DFT results

SrYCuS3 (Cmcm)
functional: HSE
calculated min. direct gap: 2.48 eV
calculated band gap with SOC: 2.25 eV

VInO4 (C2/m, No. 12)
functional: r²SCAN
calculated min. direct gap: 2.51 eV

RbAg2SbS4 (I-42m)
functional: HSE
calculated min. direct gap: 2.19 eV
calculated band gap with SOC: 1.36 eV
calculated lowest direct energy gap with spin–orbit effects: 2.19 eV

C22H36N4O12 (P-1, No. 2)
functional: HSE
calculated min. direct gap: 4.26 eV
calculated band gap with SOC: 4.24 eV

La2CuScTe5 (Cmc21)
functional: HSE
calculated min. direct gap: 0.67 eV
calculated band gap with SOC: 0.51 eV
calculated lowest direct energy gap with spin–orbit effects: 0.51 eV

PtGeO4 (C2/m, No. 12)
functional: HSE
calculated min. direct gap: 3.69 eV
calculated band gap with SOC: 3.60 eV
calculated lowest direct energy gap with spin–orbit effects: 3.71 eV

Sn3MnS6 (P2_1/m, No. 11)
functional: HSE
calculated min. direct gap: 1.27 eV
calculated band gap with SOC: 1.21 eV

NaAs (P21/c)
functional: HSE
calculated min. direct gap: 1.23 eV
calculated band gap with SOC: 1.19 eV

Rb2GeBr6 (Fm-3m, No. 225)
functional: HSE
calculated min. direct gap: 1.60 eV
calculated band gap with SOC: 1.53 eV

Mg3WO6 (Pa-3)
functional: HSE
calculated min. direct gap: 5.19 eV
calculated band gap with SOC: 5.06 eV
calculated lowest direct energy gap with spin–orbit effects: 5.09 eV

BaTeO4 (P2_1/c, No. 14)
functional: HSE
calculated min. direct gap: 4.23 eV
calculated band gap with SOC: 4.23 eV
calculated lowest direct energy gap with spin–orbit effects: 4.23 eV

PrCoC6N6 (P6_3/mmc, No. 194)
functional: HSE
remark: 4f levels left out
calculated min. direct gap: 6.12 eV